Simulation summary

gas-phase dissociative electron attachment e⁻ + GeH3(OSiMe3) → GeH2(OSiMe3) + H⁻ | PBE0-D3(BJ)//ωB97X-D3(BJ) (remark: not checked against measurements) | thermochemical threshold energy at 0 K 2.80 eV
amorphous InGaZnO4, reaction In-O + H2O → In-OH + H-O of one molecule with one In-O bond, at one 2.1 Å bond picked for a low product, with the attacked In bonded to 5 O, and the leaving O to 2 In and 2 Zn at angles of 101°, 119° and 128° to the bond | r2SCAN+rVV10 (remark: this method missed its lab check on reaction energies; a learned potential made the glass; other bonds change too; the search is unsure in glasses with a metal; the molecule falls apart with no barrier; the attacked bond doesn't fully break) | reaction energy (from the free gas and the empty glass, negative if favourable) -0.80 eV
the reaction CH2OH* → CH2* + OH* on Al-terminated Al3Ta(110) | optB88-vdW//rev-vdW-DF2 (remark: not checked against measurements) | reaction energy (each species adsorbed separately) -1.44 eV
reaction Co(CH3C(O)CHC(CH2)O)(acac)* → Co(acac)* + CH3C(O)CHC(CH2)O* on Al/Co-terminated CoAl(110), acac: acetylacetonate | optB88-vdW//rev-vdW-DF2 (remark: the same calculation in rev-vdW-DF2 missed its lab check; the program warned about an electronic state; the barrier may be far too high, as the path may not begin at the reactant's lowest pose; DFT didn't follow the whole path) | activation barrier from the adsorbed reactant 0.66 eV